LAK on r²SCAN geometries gives a Zn atom (bonded to 4 O; 3.55 Å from the defect) at an O vacancy (charge 0; the missing O was bonded to 3 In and 1 Zn; nearest metals Zn at 1.6 Å, In at 2.0 Å, In at 2.3 Å, In at 2.5 Å and Zn at 3.0 Å) in am-InGaZnO4 (remark: such values missed their lab check; a learned potential made the glass) a zinc-67 quadrupolar coupling C_Q of -13.3 MHz.